## β-Si₃N₄ (0001) with surface densities of 6.0 nm⁻² for NH₂ and 6.0 nm⁻² for NH, Cl atom (in Cl2Sb; bonded to Sb; one of 2 alike) of the adsorbed product of the step N-H* + SbCl3 → N-SbCl2* + HCl, coverage 0.67 per nm²
r²SCAN ΔSCF on r²SCAN+rVV10 geometries results
remark: its lab check passed, but had no case like this; the product may have lower forms; less sure, as electrons probably drifted into a level that the hole pulls down
Cl 2p3/2 binding energy (referenced to the vacuum level of the adsorbate-free surface, calibrated to one measured line): 203.20 eV

## a-InGaZnO (In:Ga:Zn = 1:3:6), O atom (bonded to 1 In, 1 Ga and 1 Zn; 2.94 Å from the defect) at interstitial H (charge -1; as a hydroxyl; nearest metals Zn at 2.3 Å, Zn at 2.5 Å, Ga at 2.6 Å, Ga at 2.6 Å and Zn at 2.7 Å)
HSE06 on r²SCAN geometries results
remark: such values missed their lab check; a learned potential made the glass; it may ionize in a larger cell; metals trap two of the electrons, and in HSE06 such forms are almost never as stable as charge +1
oxygen-17 quadrupolar coupling C_Q: 5.68 MHz

## an O vacancy with added 2 H near the interface of SiO2 on Si0.75Ge0.25(110) strained to Si, 0.3 Å into the amorphous SiO2 from interface 1
r²SCAN results
remark: one site in one model; includes a wider rearrangement of the stack; not checked against measurements
E_B (positive = exothermic binding) from 2 atomic H, same charge -1 on both sides of the reaction: 4.18 eV
E_B (positive = exothermic binding) from 2 atomic H, same charge -2 on both sides of the reaction: 3.74 eV

## clean Si(001)-2×1, with its top two layers of Ge, band of the scissor of AsH2 bonded to Ge (one mode per cell) at the reacting site after the step AsH3(g) → AsH2* + H* (at the two atoms of one dimer (bare Ge and bare Ge)), 2.4 nm² cell
PBEsol results
remark: not checked against measurements; the product may have lower forms; rough, from few k-points
IR intensity per cell summed over both in-plane directions: 39 km/mol

## 2H-MoTe₂, iodine incorporated on the tellurium sublattice, with the pure elements as reservoirs
r²SCAN+rVV10 with HSE06 band edges results
remark: not checked against measurements
ΔH_f (E_F = E_VBM + E_g/2): 0.75 eV
favored charge state for the Fermi level at the gap center: 1 e

## gaseous NHBr, name: bromohydridonitrogen
binary-encounter-Bethe (BEB) theory on Hartree-Fock orbitals with an ωB97M-V threshold results
remark: not checked against measurements
electron-impact total ionization cross section (TICS) at 12 eV: 0.283 Å²
electron-impact total ionization cross section (TICS) at 15 eV: 1.06 Å²

## gas-phase reaction BBr₃ + CH₃CH(CH₃)OH → BBr₂OCH(CH₃)₂ + HBr
ωB97M-V//ωB97X-D3(BJ) results
κ_Eck at 100 °C for the highest-lying TS: 1
κ_Eck at 200 °C for the highest-lying TS: 1
κ_Eck at 300 °C for the highest-lying TS: 1
κ_Eck at 400 °C for the highest-lying TS: 1

## clean (0001) surface of ruthenium, band of the rock of NH2 bonded to two Ru (one mode per cell) at the reacting site before the step NH2* → NH* + H* (earlier: NH2 is adsorbed alone), 1.0 nm² cell
rev-vdW-DF2 results
remark: such values missed their lab check in r2SCAN+rVV10
harmonic frequency: 633 cm⁻¹

## a-InGaZnO (In:Ga:Zn = 4:1:1), In atom (bonded to 5 O; 3.34 Å from the defect) at interstitial H (charge -1; as a hydroxyl; nearest metals In at 2.5 Å, In at 2.7 Å, In at 2.8 Å, In at 3.2 Å and In at 3.3 Å)
HSE06 on r²SCAN geometries results
remark: such values missed their lab check, which had only other elements; a learned potential made the glass; metals trap two of the electrons, and in HSE06 such forms are almost never as stable as charge +1; includes a lasting rearrangement of the glass
¹¹⁵In NQCC (C_Q): 393 MHz

## sapphire (Al₂O₃), complex formed by yttrium incorporated on the aluminum sublattice and nitrogen incorporated on the oxygen sublattice, in its lowest form at each charge
DD-r²SCAN results
remark: not checked against measurements
lowest principal value of the elastic dipole tensor for q = +1, E_F = E_VBM (positive = expansive): 18.5 eV
intermediate principal double-force moment of the defect (elastic dipole, positive = expansive), charge +1, Fermi level at the top of the valence band: 26.7 eV
largest principal value of the elastic dipole tensor in charge state +1 with the Fermi level at the VBM (positive for lattice expansion): 33.7 eV

## amorphous oxide of In and Ga in the atomic ratio 1:2, Ga atom (neighbours O at 1.89, 1.92, 1.97 and 2.13 Å; H at 1.68 Å; nearest metal Ga at 3.02 Å; 1.68 Å from the defect) at an O vacancy with one H 3.6 Å away (charge -1; as H on metal; the missing O was bonded to 1 In and 2 Ga; the metals nearest to the vacant site are In at 1.5 Å, Ga at 1.7 Å, In at 2.5 Å, Ga at 3.0 Å and Ga at 3.3 Å)
HSE06 ΔSCF on r²SCAN geometries results
remark: not checked against measurements; a learned potential made the glass; metals trap two of the electrons, and in HSE06 such forms are almost never as stable as charge +1; without the cell's charged background, about 0.2 eV higher per unit of positive charge
ΔBE(Ga 2p) relative to the Ga mean in the defect-free film: 0.07 eV

## S adsorbed on Al/Ru-terminated RuAl(110), 1.3 S atoms/nm², most stable site
RPBE on rescaled rev-vdW-DF2 geometries results
remark: the same calculation in rev-vdW-DF2 missed its lab check on pure metals
reaction energy for H₂S(g) → S(ads) + H₂(g) (negative if exothermic): -1.75 eV

## amorphous oxide of In and Zn in the atomic ratio 2:1, O atom (bonded to 3 In and 1 Zn; 3.19 Å from the defect) at an O vacancy holding one H (charge -1; as H on metal; the missing O was bonded to 3 In; nearest metals In at 1.7 Å, In at 1.9 Å, In at 2.2 Å, In at 3.3 Å and In at 3.7 Å)
HSE06 on r²SCAN geometries results
remark: such values missed their lab check; a learned potential made the glass; it may ionize in a larger cell; metals trap two of the electrons, and in HSE06 such forms are almost never as stable as charge +1; the sign means little, as η is near 1
oxygen-17 quadrupolar coupling C_Q: -2.52 MHz

## AlN, complex formed by zirconium incorporated on the aluminum sublattice and sulfur incorporated on the nitrogen sublattice, charge 0, spin 1, about C3v symmetry, nucleus: Al with 4 N at 1.89 to 1.92 Å, 4.38 Å from the atom with the most spin
HSE06 results
e²qQ/h of ²⁷Al: 3.37 MHz
asymmetry of the EFG tensor: 0.00
N↑ − N↓ in the atom's Voronoi cell: 0.010 electrons
atomic s spin population ρ_s (PAW sphere): -0.001 electrons
d contribution to the site's PAW-sphere spin magnetisation: 0.002 electrons

## PH₃ adsorbed on single-layer MoSe₂ without a substrate, coverage 0.66 per nm², intact
ωB97M-V//r²SCAN+rVV10 results
remark: not checked against measurements
E_slab+ads − E_slab − E_ads,free: -0.22 eV

## β-Ga2O3 (C2/m), Ca on Ga's site next to interstitial Li, charge +1, spin 1/2, on the Ga site with 6 O at a mean 2.00 Å, about C1 symmetry, nucleus: Ca with 6 O at 2.14 to 2.31 Å, part of the defect, 2.31 Å from the atom with the most spin
DD-PBE0 on HSE06 geometries results
⁴³Ca quadrupolar coupling constant C_Q: -4.00 MHz
N↑ − N↓ in the atom's Voronoi cell: -0.001 electrons

## PH3 adsorbed on Al/Cu-terminated η2-CuAl(001) (axes b < c < a)
rev-vdW-DF2 results
d(P_ads–Al_surf), shortest: 2.49 Å
length of the P–H bond in the adsorbed state: 1.42 Å

## alpha-cristobalite SiO₂ (101) surface carrying 4.9 × 10¹⁴ single silanols/cm², band of the symmetric Al-C stretch of CH3 bonded to Al (one mode per cell) at the reacting site after the step O-SiMe3* + AlMe3 → O-AlMe2* + SiMe4 (earlier: SiMe3(NMe2) binds at O-H and loses NMe2 as HNMe2), 1.6 nm² cell
PBEsol results
remark: the product may have lower forms
mean internuclear distance r of the bonds taking part in the stretch: 1.968 Å

## SiH₂I₂* → SiH₂I* + I* on Si-terminated CoSi₂(111) with 3.4 EtCp nm⁻² preadsorbed, 1.49 nm² cell
optB88-vdW//rev-vdW-DF2 results
remark: not checked against measurements; the layer rearranges into a higher form than its reference, and a lower one may exist; the layer has a lower arrangement that the search missed
surface reaction energy ΔE, each adsorbate in its own cell: -0.86 eV

## a-InGaZnO (In:Ga:Zn = 1:1:4), In atom (bonded to 5 O at 2.08 to 2.25 Å), defect-free, quenched sample 5
r²SCAN results
remark: such values missed their lab check, which had only other elements; a learned potential made the glass
¹¹⁵In NQCC (C_Q): 161 MHz
asymmetry η_Q of the quadrupole coupling tensor: 0.42

## rock-salt CaO with 2 Sr for Ca in 16 formula units, one quasi-random cell, stress-free
r²SCAN+rVV10 results
remark: not checked against measurements
energy referenced to 0.875 CaO and 0.125 SrO in the rock-salt structure: 31.2 meV per formula unit

## 4H-SiC, mercury incorporated on the silicon sublattice, 4H polytype, charge -1, spin 1/2, on the hexagonal site of Si, about C1 symmetry, nucleus: C with 4 Si at 1.88 to 1.89 Å, 2.87 Å from the atom with the most spin
r²SCAN on HSE06 geometries results
remark: in a test radical the isotropic part was over 25% off the all-electron value
isotropic ¹³C hyperfine coupling constant: 18.6 MHz
dipolar ¹³C hyperfine coupling constant T (A∥ = a_iso + 2T): 8.22 MHz

## aqueous oxidation of the Ge-Ge bond of Ge(OH)2-Ge on an edge of a ten-atom cage cut from germanium and capped with H, as on a (100) face (a cluster model of germanium) by H2O2, 3 further explicit waters, etchant at 1 mol/L, one-step oxidation
LC-ωPBE-D3(BJ)/SMD//B3LYP-D4 results
remark: this method missed its lab check; the change with temperature is unreliable; ωB97M-V's barriers for Ge and SiGe are far above those from measured etch rates
log₁₀(k_TST/s⁻¹) per bond (80 °C, [etchant] = 1 M): -11.1

## a-InGaZnO (In:Ga:Zn = 3:1:1), In atom (bonded to 5 O; 2.63 Å from the defect) at an O vacancy (charge +2; the missing O was bonded to 3 In and 1 Zn; nearest metals Zn at 2.1 Å, In at 2.3 Å, In at 2.4 Å, In at 2.6 Å and Ga at 3.8 Å)
LAK on r²SCAN geometries results
remark: such values missed their lab check, which had only other elements; a learned potential made the glass
¹¹⁵In NQCC (C_Q): -274 MHz